Calculated properties

K2GaNpO6 (space group Fm-3m)
functional: r2SCAN
computed minimum vertical band gap in the presence of SOC: 0.81 eV